Simulation summary

Within HISS, a silicon monovacancy (VSi) in zircon-type hafnium(IV) silicate (net spin 2 μB at charge 0 and 1 μB at charge -1) (remark: the same atoms are lower as another defect; this method missed its lab check) is found to have a transition level ε(-/0) measured from the VBM of 2.84 eV and a transition level ε(-/0) measured down from the CBM of 5.37 eV. Within DD-RSH-CAM, an interstitial aluminum atom (Alᵢ) in paratellurite (tellurium(IV) oxide) (remark: a lower state may be missing; the host's gap may be too wide; this method missed its lab check) is found to have a transition level ε(+/3+) measured from the VBM of 2.57 eV and a transition level ε(+/3+) measured down from the CBM of 2.36 eV. An interstitial ruthenium atom (Ruᵢ) in γ-indium(II) selenide was studied in G₀W₀@r2SCAN + r2SCAN+rVV10 relaxation energies (remark: a lower state may be missing; less sure for a partly filled d or f shell; not converged with the cell's size; not checked against measurements), where its transition level ε(0/+) measured from the VBM equals 0.32 eV. Within dielectric-dependent range-separated hybrid r2SCAN, N_Cl in free-standing monolayer β-ZrNCl (remark: one charge is never the lowest in HSE06 (negative U); such values missed their lab check) is found to have a transition level ε(-/0) measured from the VBM of 2.79 eV, a transition level ε(-/0) measured down from the CBM of 1.09 eV, an ε(0/-1) vs. vacuum of -5.18 eV, a transition level ε(2-/-) measured from the VBM of 2.35 eV, a transition level ε(2-/-) measured down from the CBM of 1.54 eV and an ε(-1/-2) vs. vacuum of -5.62 eV. Within r2SCAN meta-GGA, a hydrogen–boron defect pair (Hᵢ–B_C) in 4H-carborundum (in its lowest form at each charge) (remark: the pair may not be bound; its two charges lie on unlike sites or axes; not checked against measurements) is found to have a transition level ε(2-/0) measured from the VBM of 2.44 eV, a pressure derivative of the (0/-2) level position above the valence-band maximum of 6 meV/GPa and a d[E_C − ε(0/-2)]/dP of -4 meV/GPa. Within DD-r2SCAN, interstitial C in β-Ga2O3 (space group C2/m) (net spin 0 μB at charge +4 and 1 μB at charge +3) (remark: one charge is never the lowest (negative U)) is found to have a transition level ε(3+/4+) measured from the VBM of 3.34 eV and a transition level ε(3+/4+) measured down from the CBM of 2.20 eV. Within r2SCAN with HSE06 band edges + a hydrogenic model with r2SCAN's band mass, interstitial P in wurtzite InN (space group P63mc) (remark: an unsure finite-size correction; a lower state may be missing; the guest may have taken a host atom's site; this method missed its lab check) is found to have a transition level ε(4+/5+) measured from the VBM of 0.55 eV and a transition level ε(4+/5+) measured down from the CBM of 0.13 eV. Within HISS, Se on N's site in beta-Si3N4 (space group P63/m) (on the N site with 3 Si neighbours at a mean 1.73 Å, net spin 1 μB at charge +2 and 0 μB at charge +1, in a metastable form at charge +1) (remark: this method missed its lab check) is found to have a transition level ε(+/2+) measured from the VBM of 0.66 eV and a transition level ε(+/2+) measured down from the CBM of 5.96 eV. An interstitial hydrogen atom (Hᵢ) in gallium mononitride (in its lowest form at each charge) was studied in DD-r2SCAN (remark: not checked against measurements), where its transition level ε(-/+) measured from the VBM equals 3.03 eV, its pressure derivative of the (+1/-1) level position above the valence-band maximum equals -9 meV/GPa and its d[E_C − ε(+1/-1)]/dP equals 47 meV/GPa. Within r2SCAN with HSE06 band edges + a polaron self-interaction correction, substitutional aluminum on the silicon site (AlSi) in alpha-quartz silicon(IV) oxide (remark: the host's gap may be too narrow; this method missed its lab check) is found to have a transition level ε(-/0) measured from the VBM of 2.55 eV and a transition level ε(-/0) measured down from the CBM of 5.25 eV. An interstitial molybdenum atom (Moᵢ) in monoclinic zirconium(IV) oxide (space group P2₁/c) was studied in r2SCAN with HSE06 band edges (remark: a lower state may be missing; less sure for a partly filled d or f shell; an unsure finite-size correction; the host's gap may be too narrow), where its transition level ε(2+/3+) measured from the VBM equals 2.76 eV and its transition level ε(2+/3+) measured down from the CBM equals 2.45 eV. Within HSE06 hybrid DFT, an interstitial hydrogen atom (Hᵢ) in magnesium aluminium oxide spinel (remark: a lower state may be missing; the host's gap may be too narrow) is found to have a transition level ε(-/+) measured from the VBM of 5.08 eV and a transition level ε(-/+) measured down from the CBM of 2.10 eV. Within r2SCAN with HSE06 band edges + a hydrogenic model with r2SCAN's band mass, P on Ge's site in GeSi3 (space group P-4m2) (an ordered alloy) (remark: this method missed its lab check) is found to have a transition level ε(0/+) measured from the VBM of 0.90 eV and a transition level ε(0/+) measured down from the CBM of 0.03 eV. Ga_Sn point defect in suspended monolayer 1T-SnS₂ was studied in r2SCAN+rVV10 with spin–orbit coupling (remark: such values missed their lab check), where its transition level ε(-/+) measured from the VBM equals 0.68 eV, its transition level ε(-/+) measured down from the CBM equals 1.28 eV and its ε(+1/-1) vs. vacuum equals -6.43 eV. A nitrogen–aluminum defect pair (NO–AlHf) in hafnium zirconate (space group Pc) (an ordered alloy, in its lowest form at each charge) was studied in DD-r2SCAN (remark: not checked against measurements), where its transition level ε(+/3+) measured from the VBM equals 2.35 eV, its pressure derivative of the (+3/+1) level position above the valence-band maximum equals -2 meV/GPa and its d[E_C − ε(+3/+1)]/dP equals 15 meV/GPa. Within DD-RSH-CAM, substitutional ruthenium on the aluminum site (RuAl) in In₃AlAs₄ (space group P4̄3m) (an ordered alloy) (remark: spin-orbit coupling matters here, and is left out; less sure for a partly filled d or f shell) is found to have a transition level ε(0/+) measured from the VBM of 0.70 eV, a transition level ε(0/+) measured down from the CBM of 0.45 eV, a transition level ε(-/0) measured from the VBM of 1.04 eV and a transition level ε(-/0) measured down from the CBM of 0.12 eV. an Ru atom dissolved interstitially in amorphous Y₂Si₂O₇ (mean over cells' lowest sites) was studied in r2SCAN meta-GGA (remark: not checked against measurements; a learned potential made the glass), where its transition level ε(3+/4+) measured from the VBM equals 0.74 eV, its transition level ε(2+/3+) measured from the VBM equals 1.45 eV, its transition level ε(+/2+) measured from the VBM equals 2.51 eV, its transition level ε(0/+) measured from the VBM equals 2.99 eV and its transition level ε(-/0) measured from the VBM equals 3.23 eV. Within r2SCAN meta-GGA, substitutional osmium on the aluminum site (OsAl) in α-aluminum(III) oxide (net spin 2 μB at charge +3 and 3 μB at charge +2) (remark: one charge would lose its carrier to a band; this method missed its lab check) is found to have a transition level ε(2+/3+) measured from the VBM of -0.29 eV and a transition level ε(2+/3+) measured down from the CBM of 7.44 eV. Interstitial C in cubic Y2O3 (space group Ia-3) was studied in r2SCAN with HSE06 band edges (remark: a lower state may be missing; the host's gap may be too narrow), where its transition level ε(+/2+) measured from the VBM equals 3.00 eV, its transition level ε(+/2+) measured down from the CBM equals 2.65 eV, its transition level ε(2-/-) measured from the VBM equals 4.67 eV and its transition level ε(2-/-) measured down from the CBM equals 0.98 eV. an extra Ru atom in amorphous La2O3 (mean over cells' lowest sites) was studied in HSE06 on r2SCAN geometries (remark: not checked against measurements; a learned potential made the glass; charge or spin leaves the guest in some cells; this method may prefer other sites), where its transition level ε(-/0) measured from the VBM equals 3.90 eV. Within HSE06 hybrid DFT, a substitutional gold impurity (AuGe) in germanium (net spin 0 μB at charge -1 and 1 μB at charge -2) (remark: the spin is unsure) is found to have a transition level ε(2-/-) measured from the VBM of 0.64 eV and a transition level ε(2-/-) measured down from the CBM of 0.15 eV. Experiment gives Ge (Fd-3m) a defect level above the valence band of 0.15 eV (for Au, acceptor, second Au level) and a defect level below the conduction band of 0.2 eV (for Au, acceptor, second level). Within r2SCAN meta-GGA, nitrogen substituting for oxygen in amorphous gallium zinc oxide with Ga:Zn = 1:2 (at an O site originally bonded to Ga at 1.89 Å, Zn at 1.96 Å, Zn at 2.01 Å, Zn at 2.02 Å) (remark: a learned potential made the glass; not checked against measurements, and a related check on crystals missed; one site in one model) is found to have a transition level ε(-/+) measured from the VBM of 0.95 eV. Within HSE06 + a hydrogenic model with r2SCAN's band mass, an interstitial sodium atom (Naᵢ) in 2H-molybdenum(IV) selenide (remark: a lower state may be missing; this method missed its lab check) is found to have a transition level ε(0/+) measured from the VBM of 1.36 eV and a transition level ε(0/+) measured down from the CBM of 0.05 eV. Within DD-PBE0 on r2SCAN geometries, an Ir atom dissolved interstitially in amorphous Si₃N₄ (mean over cells' lowest sites) (remark: not checked against measurements; a learned potential made the glass; the guest binds to a flaw of the glass in some cells) is found to have a transition level ε(+/2+) measured from the VBM of 1.05 eV and a transition level ε(-/+) measured from the VBM of 2.12 eV.